rhombohedral InSe(0001)/triclinic In4Sn3O12(001) / r2SCAN+rVV10 with HSE06 band edges / barrier height for holes going from InSe to In4Sn3O12: 2.09 eV / barrier height for electrons going from In4Sn3O12 to InSe: 0.433 eV
P212121 GeF2(101) on Pna21 BeSiN2(010) / r2SCAN+rVV10 with HSE06 band edges / barrier height for holes going from GeF2 to BeSiN2: -0.124 eV / barrier height for electrons going from BeSiN2 to GeF2: -1.48 eV
cubic NaF(100)/tetragonal CuGaS2(101) / r2SCAN+rVV10 with HSE06 band edges / barrier height for holes going from NaF to CuGaS2: -3.47 eV / barrier height for electrons going from CuGaS2 to NaF: 3.18 eV
tetragonal ThOTe(001)/monoclinic HfSe3(001) / r2SCAN+rVV10 with HSE06 band edges / barrier height for holes going from ThOTe to HfSe3: 0.288 eV / barrier height for electrons going from HfSe3 to ThOTe: 0.00306 eV
orthorhombic Ag2SiO3(001)/hexagonal CdS(11-20) / r2SCAN+rVV10 with HSE06 band edges / barrier height for holes going from Ag2SiO3 to CdS: -0.140 eV / barrier height for electrons going from CdS to Ag2SiO3: -0.312 eV
R-3 CaSnO3(01-12) on Fd-3m Si(110) / r2SCAN+rVV10 with HSE06 band edges / barrier height for holes going from CaSnO3 to Si: -3.46 eV / barrier height for electrons going from Si to CaSnO3: 0.228 eV
trigonal SrSb2O6(10-12)/monoclinic TaON(100) / r2SCAN+rVV10 with HSE06 band edges / barrier height for holes going from SrSb2O6 to TaON: -1.62 eV / barrier height for electrons going from TaON to SrSb2O6: 0.155 eV
P42/mnm TiO2(101) on R-3m MgB9N(0001) / r2SCAN+rVV10 with HSE06 band edges / barrier height for holes going from TiO2 to MgB9N: -1.75 eV / barrier height for electrons going from MgB9N to TiO2: -0.734 eV